Within MS-B86bl, ZrHf5O3 [R3] is found to have a volume of 15.4 Å³ per atom.
Mg2Al2Se5 [P-3m1] (at 2 GPa) was studied in rev-vdW-DF2, where its mean electron mass equals 0.17 electron masses.